Calculated properties

crystal, space group, method, refractive index anisotropy (Δn), refractive index, observed
CuGaGe2P4, I-4, "r2SCAN, of the electrons alone, at long wavelengths", 0.038, 3.563, -
TlBiSe2, R-3m, "r2SCAN, of the electrons alone, at long wavelengths", 0.115, 4.078, -
RbBeF3, Pm-3m, "HSE06, of the electrons alone, at long wavelengths", 0.000, 1.540, RbBeF3 (phase not stated): refractive index 1.338 (at 589 nm)
Be₂P₂O₇ (beryllium diphosphate), "C2/m, #12", "r2SCAN, of the electrons alone, at long wavelengths", 0.022, 1.496, -
Na2LiAlF6, P21/c, "r2SCAN, of the electrons alone, at long wavelengths", 0.001, 1.381, -
PtSeO₃, "C2/m, #12", "r2SCAN, of the electrons alone", 0.389, 2.244, -
YAs₂O₄Cl, "P2/c, #13", "r2SCAN, of the electrons alone, at long wavelengths", 0.142, 2.154, -
CaCd2P2, P-3m1, "r2SCAN, of the electrons alone, at long wavelengths", 0.054, 3.140, -